First-principles data

- LiScPtGe [F-43m]: r2SCAN meta-GGA lattice parameter a 6.258 Å
- Y6Sb5Se [C2/m]: r2SCAN meta-GGA lattice parameter a 7.529 Å, unit-cell parameter b 13.02 Å, lattice parameter c 7.521 Å, D_calc 5.837 g/cm^3, average distance from each atom to its closest neighbor 3.053 Å, β (conventional cell) 109.5 deg
- TlSe-type In0.5Ga0.5Te [I4/mcm], substitutional Co impurity at the In site, 1 in every 8 substituted: r2SCAN meta-GGA lattice parameter a 8.375 Å, lattice parameter c 6.802 Å, per-atom volume change ΔV/V0 -3.668 %
- TiRh2Sn [Immm]: r2SCAN meta-GGA lattice parameter a 4.119 Å, unit-cell parameter b 4.120 Å, lattice parameter c 7.313 Å, D_calc 9.964 g/cm^3, average distance from each atom to its closest neighbor 2.754 Å, avg. distance from Sn to its 12 NNs 2.807 Å
- Ca2Ru2O7 [Imma], Fe substituting for Ru (site 1 of 2), 1 in 8: GGA-PBEsol lattice parameter a 7.094 Å, unit-cell parameter b 9.974 Å, lattice parameter c 7.331 Å, average distance from the dopant site to its 6 nearest neighbors 1.870 Å, per-atom volume change ΔV/V0 -0.966 %
- Hf3Zn3N [Fd-3m], substitutional S impurity at the N site, 1 in every 4 substituted: r2SCAN meta-GGA lattice parameter a 12.09 Å, average distance from the dopant site to its 6 nearest neighbors 2.421 Å, per-atom volume change ΔV/V0 3.731 %
- SnGa4S7 [Pc], substitutional P impurity at the S site (site 4 of 7), 1 in every 14 substituted: r2SCAN meta-GGA lattice parameter a 7.201 Å, unit-cell parameter b 6.466 Å, lattice parameter c 12.66 Å, average distance from the dopant site to its 3 nearest neighbors 2.336 Å, per-atom volume change ΔV/V0 0.581 %
- GaAl5N6 [Amm2]: r2SCAN meta-GGA lattice parameter a 4.223 Å, unit-cell parameter b 3.297 Å, lattice parameter c 17.14 Å
- MgTl2SiSe4 [I-42m], substitutional P impurity at the Se site, 1 in every 16 substituted: r2SCAN meta-GGA lattice parameter a 8.063 Å, lattice parameter c 6.546 Å, average distance from the dopant site to its 2 nearest neighbors 2.405 Å, per-atom volume change ΔV/V0 -1.522 %
- Au4In5Sn3 [R3m]: r2SCAN meta-GGA lattice parameter a 4.676 Å, lattice parameter c 46.07 Å
- Rh3Ge2 [P-3m1], Al substituting for Ge, 1 in 12: r2SCAN meta-GGA lattice parameter a 4.077 Å, lattice parameter c 5.186 Å, average distance from the dopant site to its 8 nearest neighbors 2.538 Å, per-atom volume change ΔV/V0 -0.368 %
- Hf2NbC3 [P-3m1]: r2SCAN meta-GGA lattice parameter a 3.240 Å, lattice parameter c 7.941 Å
- AlB2-type magnesium diboride, substitutional Co impurity at the Mg site, 1 in every 8 substituted: r2SCAN meta-GGA lattice parameter a 3.047 Å, lattice parameter c 3.423 Å, average distance from the dopant site to its 12 nearest neighbors 2.405 Å, per-atom volume change ΔV/V0 -3.806 %
- Hf2Ir2Co2InAl [P-4m2], Zn substituting for Co, 1 in 8: r2SCAN meta-GGA lattice parameter a 4.448 Å, lattice parameter c 6.337 Å, average distance from the dopant site to its 14 nearest neighbors 2.931 Å, per-atom volume change ΔV/V0 0.789 %
- NbW3S3Se5 [P3m1], substitutional P impurity at the S site (site 1 of 3), 1 in every 9 substituted: r²SCAN+D3(BJ) lattice parameter a 3.297 Å, lattice parameter c 25.28 Å, average distance from the dopant site to its 3 nearest neighbors 2.411 Å, per-atom volume change ΔV/V0 -0.072 %
- gamma titanium aluminide, substitutional As impurity at the Al site, 4.17% As doping: r2SCAN meta-GGA lattice parameter a 2.811 Å, lattice parameter c 4.050 Å, average distance from the dopant site to its 12 nearest neighbors 2.833 Å, per-atom volume change ΔV/V0 -0.309 %
- BiSbP2S2 [P1]: HSE06+D3 lattice parameter a 4.592 Å, unit-cell parameter b 6.123 Å, lattice parameter c 6.714 Å, D_calc 4.634 g/cm^3, average distance from each atom to its closest neighbor 2.256 Å, avg. distance from Sb to its 2 NNs 2.513 Å
- CaZrV2O8 [I-4m2]: r2SCAN meta-GGA lattice parameter a 7.022 Å, lattice parameter c 6.156 Å, D_calc 3.952 g/cm^3, average distance from each atom to its closest neighbor 1.800 Å, avg. distance from V to its 4 NNs 1.712 Å
- sinoite (disilicon dinitride oxide), substitutional Ru impurity at the Si site, 12.5% Ru doping: HSE06 hybrid DFT lattice parameter a 9.105 Å, unit-cell parameter b 5.529 Å, lattice parameter c 4.885 Å, average distance from the dopant site to its 4 nearest neighbors 1.899 Å, per-atom volume change ΔV/V0 3.402 %
- Sr3NbTi2O9 [P-3m1], S substituting for O (next to 2 Ti), 1 in 27: r2SCAN meta-GGA lattice parameter a 5.629 Å, lattice parameter c 6.906 Å, average distance from the dopant site to its 2 nearest neighbors 2.301 Å, per-atom volume change ΔV/V0 2.786 %
- cinnabar-type mercury telluride, substitutional As impurity at the Hg site, 1 in every 12 substituted: r2SCAN meta-GGA lattice parameter a 4.517 Å, lattice parameter c 10.58 Å, average distance from the dopant site to its 2 nearest neighbors 2.736 Å, per-atom volume change ΔV/V0 -3.494 %
- ordered CuTe0.5S0.5 [P21]: GGA-PBEsol lattice parameter a 4.007 Å, unit-cell parameter b 7.926 Å, lattice parameter c 5.344 Å, D_calc 6.050 g/cm^3, average distance from each atom to its closest neighbor 2.310 Å, avg. distance from Te to its 4 NNs 2.548 Å
- In4Al3As7 [Imm2], substitutional Ge impurity at the As site (next to 3 Al and 1 In), 1 in every 14 substituted: r2SCAN meta-GGA lattice parameter a 4.174 Å, unit-cell parameter b 29.49 Å, lattice parameter c 5.912 Å, average distance from the dopant site to its 4 nearest neighbors 2.507 Å, per-atom volume change ΔV/V0 0.249 %
- Al7P6As [Imm2]: GGA-PBEsol lattice parameter a 3.891 Å, unit-cell parameter b 27.22 Å, lattice parameter c 5.495 Å